compound, space group, theory, magnetic moment [μB per atom]
CrAgP₂Se₆, "C2, monoclinic", r²SCAN+rVV10, 0.30
pyrophanite (MnTiO3), R-3, r2SCAN meta-GGA, 0.00
BeCN2, Pna21, r²SCAN+rVV10, 0.00
SrLiAs, "P4/nmm, tetragonal", DFT (PBE), 0.00
Ce3MnBi5, P63/mcm, DFT (PBE), 0.70
PbBaLi₂O₄, "C2/m, monoclinic", r2SCAN meta-GGA, 0.00
WSnBaO₆, "P312, trigonal", PBE0, 0.00
Fe₂ClF₅, "Imm2, orthorhombic", r²SCAN+rVV10, 0.00